Simulation summary

At the DFT-r2SCAN level, Pd2Ni4AgAuSn4 in Immm shows an average nearest-neighbor distance around Au (CN = 6) of 2.682 angstrom.
At the DFT-r2SCAN level, BaPtAu₄ in Cmmm shows an average nearest-neighbor distance around Au (CN = 6) of 2.820 angstrom.